Simulation summary

[MACE-MPA-0 (machine-learned potential)] TaRhCu2 (No. 119): elastic stiffness constant C44 = 90.28 GPa, Poisson's ratio (Voigt–Reuss–Hill average) = 0.347
[HSE] LaYCdZn (No. 99): elastic stiffness constant C13 = 42.42 GPa, elastic stiffness constant C33 = 72.78 GPa, elastic stiffness constant C44 = 36.86 GPa, Poisson's ratio (Voigt–Reuss–Hill average) = 0.287, longitudinal acoustic velocity (polycrystalline average) = 3.665 km/s, aggregate shear-wave velocity VS = 2.004 km/s
[r2SCAN+D3(BJ)] HfPbSe3Te (No. 156), biaxially strained by +2.4% in the (0001) plane, cell otherwise fixed (remark: without LO-TO splitting): highest optical phonon frequency at Γ = 194 cm⁻¹
[HISS] HfTa2Nb2 (No. 2): DOS within ~0.4 eV of EF = 0.978 states/eV per atom
[r²SCAN] NiZnSi (No. 74): density = 6.109 g/cc, average nearest-neighbour interatomic distance = 2.382 Å, unit-cell parameter a = 5.228 Å, b = 5.443 Å, unit-cell parameter c = 5.815 Å, mean distance d_avg of the 10 nearest atoms from the Si site = 2.601 Å
[DFT-LDA] FrNa2AsO4 (I-42m) (remark: without LO-TO splitting): highest optical phonon frequency at Γ = 783 cm⁻¹
[HSE] ZrPtPdMg (No. 216) (remark: without LO-TO splitting): highest optical phonon frequency at Γ = 268 cm⁻¹
[vdW-DF-cx] HfNb2Te6 (No. 162): volume per atom = 26.9 Å³/atom
[GGA-PBEsol] La3Y3Bi3Te2Se (No. 8), at 1 gigapascals (remark: without LO-TO splitting): highest optical phonon frequency at Γ = 168 cm⁻¹
[r²SCAN] Ti3Pt2PdIn2Al (No. 38): density = 9.789 g/cc, average nearest-neighbour interatomic distance = 2.639 Å, unit-cell parameter a = 3.179 Å, b = 12.85 Å, unit-cell parameter c = 7.446 Å, mean distance d_avg of the 12 nearest atoms from the In site = 2.951 Å
[GGA-PBEsol] Cu4S3O (I-42m), at 7.5 GPa: lowest optical phonon frequency at Γ (imaginary shown as negative) = 73.22 cm⁻¹
[HSE] KNO2 (No. 5): calculated band gap Eg = 4.46 eV